First-principles data

With MS2, we obtain for ThRhAs (P-43m) a mean density of states in a window of roughly ±0.4 eV centred on EF of 0.883 states/eV per atom and an energy relative to the F-43m ordering of 562.9 meV/atom.

Calculations on monoclinic Ag1 As1 Sb2 Si2 (Cc) (at the lattice parameters of AgSi2Bi2As) with DFT (PBEsol) yield a mean density of states in a window of roughly ±0.4 eV centred on EF of 0.205 states/eV per atom.

With SOGGA, we obtain for SnPtNi6 (P4/mmm) a mean density of states in a window of roughly ±0.4 eV centred on EF of 1.257 states/eV per atom, a spin polarization near the Fermi level of -29.09 % and a largest local spin magnetic moment μ_spin of 0.694 μB.

Calculations on TaMo15 (Pm-3m) with WC yield a mean density of states in a window of roughly ±0.4 eV centred on EF of 0.613 states/eV per atom.

With SOGGA, we obtain for monoclinic Ag2 Ba1 F8 Ir1 (P2/m) a mean density of states in a window of roughly ±0.4 eV centred on EF of 0.491 states/eV per atom, a spin polarization near the Fermi level of -34.46 % and a largest local spin magnetic moment μ_spin of 0.588 μB.

With HSE06 hybrid DFT, we obtain for tetragonal La1 Mn1 N1 Si1 (P4/nmm) (↑↓↑↓ spin stacking of (001) planes) a mean density of states in a window of roughly ±0.4 eV centred on EF of 0.362 states/eV per atom and a largest local spin magnetic moment μ_spin of 3.015 μB.

Calculations on cubic Mo9 Ta3 W4 (Pm-3m) (+2.4% (110) biaxial strain) with r2SCAN-L yield a mean density of states in a window of roughly ±0.4 eV centred on EF of 0.480 states/eV per atom.

Calculations on monoclinic Mg2 O8 Ru3 (C2/m) with DFT-LDA yield a mean density of states in a window of roughly ±0.4 eV centred on EF of 0.623 states/eV per atom, a spin polarization near the Fermi level of -14.04 % and a largest local spin magnetic moment μ_spin of 0.991 μB.

Calculations on tetragonal Ca3 Cl2 Cu2 O4 (I4/mmm) (+2% (100) biaxial strain) with DFT (PBEsol) yield a mean density of states in a window of roughly ±0.4 eV centred on EF of 0.150 states/eV per atom, a strain energy per atom of 3.921 meV/atom and an average in-plane stress (σxx + σyy)/2 (tensile > 0) of 2.373 GPa.

With WC, we obtain for hexagonal ordered Sr0.5Ca0.5Pt3Al2 (P6/mmm) (at the lattice parameters of SrCaPt6Ga4) (remark: doubtful) a mean density of states in a window of roughly ±0.4 eV centred on EF of 0.266 states/eV per atom.

Calculations on Ti4CuTe8 (F-43m) with r2SCAN meta-GGA yield a mean density of states in a window of roughly ±0.4 eV centred on EF of 0.667 states/eV per atom, a Hill shear modulus of 21.09 GPa, an aggregate Young's modulus Y (VRH) of 55.09 GPa, an elastic modulus C11 of 73.91 GPa, an elastic modulus C12 of 34.09 GPa and an elastic modulus C44 of 21.92 GPa.

With HSE06 hybrid DFT, we obtain for tetragonal Ba6 Bi3 N2 (I4/mmm) (uniaxial strain ∥ [110]: +1%) (remark: doubtful: it relaxed to a cell whose proportions differ from the given one's by over 8%) a mean density of states in a window of roughly ±0.4 eV centred on EF of 0.564 states/eV per atom, a strain energy per atom of 0.339 meV/atom and a uniaxial tensile stress (negative in compression) of 0.401 GPa.

With r2SCAN meta-GGA, we obtain for trigonal C8 Si7 Ta1 (P3m1) a mean density of states in a window of roughly ±0.4 eV centred on EF of 0.105 states/eV per atom.

With vdW-DF2, we obtain for Cu2CdGeS2Te2 (Ama2) (+2.4% biaxial strain in the (100) plane) a mean density of states in a window of roughly ±0.4 eV centred on EF of 0.206 states/eV per atom.

With DFT (PBEsol), we obtain for triclinic Au8 Bi1 In2 (P-1) (-1.6% (100) biaxial strain) a mean density of states in a window of roughly ±0.4 eV centred on EF of 0.317 states/eV per atom, a strain energy per atom of 3.059 meV/atom and an average in-plane stress (σxx + σyy)/2 (tensile > 0) of -1.457 GPa.

Calculations on trigonal Mo2 Se10 Sn2 V1 (P-3m1) with MS-B86bl yield a mean density of states in a window of roughly ±0.4 eV centred on EF of 0.469 states/eV per atom, a spin polarization near the Fermi level of 22.90 % and a largest local spin magnetic moment μ_spin of 1.568 μB.

With TM, we obtain for monoclinic Hf1 N6 Sc5 (C2/m) (uniaxial strain ∥ [100]: -0.5%) a mean density of states in a window of roughly ±0.4 eV centred on EF of 0.123 states/eV per atom.

Calculations on monoclinic Mo2 O8 V1 W1 (P2/m) with optB88-vdW+U yield a mean density of states in a window of roughly ±0.4 eV centred on EF of 0.436 states/eV per atom.

Calculations on tetragonal Nb2 Pt1 V1 (P4_2/mmc) (spin polarisation off) with optB86b-vdW yield a mean density of states in a window of roughly ±0.4 eV centred on EF of 1.181 states/eV per atom.

With HSE06 hybrid DFT, we obtain for orthorhombic Ir1 Nb1 Si1 (Pnma) a mean density of states in a window of roughly ±0.4 eV centred on EF of 0.207 states/eV per atom.

With r2SCAN meta-GGA, we obtain for orthorhombic ordered Ti4Si0.5Ge0.5C2S (Imm2) (under 16 GPa pressure) a mean density of states in a window of roughly ±0.4 eV centred on EF of 0.316 states/eV per atom.

Calculations on rhombohedral Ag3 Sc3 Te8 V1 (R-3m) (under 1.5 GPa pressure) with HSE06 hybrid DFT yield a mean density of states in a window of roughly ±0.4 eV centred on EF of 0.183 states/eV per atom, a spin polarization near the Fermi level of 11.02 % and a largest local spin magnetic moment μ_spin of 2.008 μB.

With rev-vdW-DF2, we obtain for trigonal Sn1 Te8 V1 W2 (P3m1) a mean density of states in a window of roughly ±0.4 eV centred on EF of 0.607 states/eV per atom, a spin polarization near the Fermi level of 6.21 % and a largest local spin magnetic moment μ_spin of 0.719 μB.

With DFT-LDA, we obtain for cubic B12 Pu1 (Fm-3m) (uniaxial strain ∥ [001]: +1%) a mean density of states in a window of roughly ±0.4 eV centred on EF of 0.293 states/eV per atom, a spin polarization near the Fermi level of 32.09 % and a largest local spin magnetic moment μ_spin of 4.184 μB.

With r2SCAN meta-GGA, we obtain for Ba3Mn2FeO9 (P3m1) a mean density of states in a window of roughly ±0.4 eV centred on EF of 0.459 states/eV per atom, a spin polarization near the Fermi level of 30.36 % and a largest local spin magnetic moment μ_spin of 3.564 μB.

With DFT (PBEsol), we obtain for MoW5Ir4Ni2 (Cm) (-2.4% biaxial strain in the (001) plane) a mean density of states in a window of roughly ±0.4 eV centred on EF of 0.711 states/eV per atom, a strain energy per atom of 24.94 meV/atom and an average in-plane stress (σxx + σyy)/2 (tensile > 0) of -12.69 GPa.

With rev-vdW-DF2, we obtain for C12H36Br2P4Tc (I-42m) (at 3 GPa) a mean density of states in a window of roughly ±0.4 eV centred on EF of 0.062 states/eV per atom, a spin polarization near the Fermi level of -65.48 % and a largest local spin magnetic moment μ_spin of 0.767 μB.

With HSE06 hybrid DFT, we obtain for orthorhombic Ag1 Cu1 Ge1 Hg1 Se4 (Ama2) (uniaxial strain ∥ [100]: +2.4%) a mean density of states in a window of roughly ±0.4 eV centred on EF of 0.296 states/eV per atom.

With r2SCAN meta-GGA, we obtain for trigonal Al2 C2 Nb1 Zr3 (P-3m1) a mean density of states in a window of roughly ±0.4 eV centred on EF of 0.366 states/eV per atom.

With DFT (PBEsol), we obtain for rhombohedral Ba1 Pb3 (R-3m) (uniaxial strain ∥ [0001]: +0.75%) a mean density of states in a window of roughly ±0.4 eV centred on EF of 0.508 states/eV per atom and a uniaxial tensile stress (negative in compression) of 0.446 GPa.

Calculations on tetragonal ordered MgHf0.5Zr0.5RhGa (P-4m2) (P-4m2 site ordering, fraction of unlike pairs = 67%) with BEEF-vdW yield a mean density of states in a window of roughly ±0.4 eV centred on EF of 0.579 states/eV per atom and a ΔE relative to the P-4m2 ordered structure (100% unlike pairs) of 41.87 meV/atom.

Calculations on trigonal Pt3 Se5 Te3 Zr1 (P3m1) (shear strain of +2.25% between the [11-20] and [1-100] directions) with rev-vdW-DF2 yield a mean density of states in a window of roughly ±0.4 eV centred on EF of 0.348 states/eV per atom, a strain energy per atom of 1.682 meV/atom and a shear stress of 1.058 GPa.